First-principles data

harmonic transition-state theory on optB88-vdW//rev-vdW-DF2 gives the reaction HCOOH* → CHOH* + O* on Ir(211) precovered with 1.6 hfac per nm² (1.82 nm² cell, hfac: hexafluoroacetylacetonate) (remark: the same calculation in rev-vdW-DF2 missed its lab check on clean surfaces' barriers) a base-10 logarithm of the forward reaction rate constant in s⁻¹ at 200 °C of 2.3, a base-10 logarithm of the forward reaction rate constant in s⁻¹ at 300 °C of 4.0, a base-10 logarithm of the forward reaction rate constant in s⁻¹ at 400 °C of 5.2 and a lg(k_rev/s⁻¹) at 300 °C, site-normalised, unit coverages of 3.7. harmonic transition-state theory on rev-vdW-DF2 predicts that the reaction Rh(EtCp)(chd)* + O* → Rh(chd)* + cyclo[C(CH2CH3)CH(O)CHCHCH]* on Rh(100) (chd: 1,3-cyclohexadiene) (remark: this method missed its lab check on barriers; the path may rise further; only an estimate, as no saddle converged) has a log10 k_fwd (s⁻¹ per site, unit coverages) at 200 °C of 7.1, a log10 k_fwd (s⁻¹ per site, unit coverages) at 300 °C of 8.0, a log10 k_fwd (s⁻¹ per site, unit coverages) at 400 °C of 8.7 and a lg(k_rev/s⁻¹) at 300 °C, site-normalised, unit coverages of -8.0. harmonic transition-state theory on RPBE//rev-vdW-DF2 gives the reaction Ru(CH2CHCH2)2(cod)* + O* → Ru(cyclo[CCH2CH2CHCHCH2CH2CH])(CH2CHCH2)2* + OH* on Ru(0001) precovered with 7.5 O per nm² (1.59 nm² cell, cod: 1,5-cyclooctadiene) (remark: the barrier may be too high, as the path starts above the reactants' lowest state; may be too fast, as any rise to the separated fragments isn't counted) a log10 k_fwd (s⁻¹ per site, unit coverages) at 200 °C of -14.6, a log10 k_fwd (s⁻¹ per site, unit coverages) at 300 °C of -9.9 and a log10 k_fwd (s⁻¹ per site, unit coverages) at 400 °C of -6.6. harmonic transition-state theory on optB88-vdW//rev-vdW-DF2 gives H abstraction from adsorbed Mo((CH3)3CN)2(N(CH3)2)2, giving Mo(CH3C(CH2)(CH3)N)((CH3)3CN)(N(CH3)2)2* and H*, on Mo(110) at a CO precoverage of 9.1 nm⁻² (surface cell area 1.75 nm²) (remark: the same calculation in rev-vdW-DF2 missed its lab check on clean surfaces' barriers; the barrier may be far too high, as the path may not begin at the reactant's lowest pose; may be too fast, as any rise to the separated fragments isn't counted) a base-10 logarithm of the forward reaction rate constant in s⁻¹ at 200 °C of -1.7, a base-10 logarithm of the forward reaction rate constant in s⁻¹ at 300 °C of 1.1, a base-10 logarithm of the forward reaction rate constant in s⁻¹ at 400 °C of 3.2 and a base-10 logarithm of the reaction probability per incident gas molecule at 300 °C, if not blocked by the layer of -8.7.